Simulation summary

Calculations on Ta2AlCo5 in C222 with r²SCAN yield a computed band gap of 0.00 eV. With PBEsol+D3, we obtain for CaMg2Bi2 in P-3m1 (at 2 GPa) a computed band gap of 0.63 eV. Calculations on K2Ag2SeTe in P-6m2 with HSE yield a computed band gap of 0.72 eV. With r²SCAN, we obtain for wurtz-stannite MgCu2SiSe4 (+6.75% shear strain between [010] and [100]) a computed band gap of 1.29 eV. With rVV10, we obtain for Ti3S2Se4 in P3m1 (-0.5% biaxial strain in the (0001) plane) a computed band gap of 0.00 eV. Calculations on SrPdAuAg in I-4m2 with rev-vdW-DF2 yield a computed band gap of 0.00 eV. With HSE, we obtain for CN in Pnnm (+0.5% uniaxial strain along [010]) a computed band gap of 5.35 eV. In experiments on unstrained NbC (NaCl type, Fm-3m), the band gap is 0 eV (a metal, no gap). Calculations on cubic niobium carbide (+2% biaxial strain in the (110) plane) with PBEsol+DMFT yield a computed band gap of 0.00 eV. Calculations on TiTaNbC3 in P-3m1 with HSE yield a computed band gap of 0.00 eV. With r²SCAN+rVV10, we obtain for TaAgNiCu in I-4m2 a computed band gap of 0.00 eV. Calculations on In3GaBi4 in P-4m2 with r²SCAN+SOC yield a computed band gap of 0.00 eV. Calculations on P2Te3 in C2/m with CAM-B3LYP yield a computed band gap of 2.77 eV.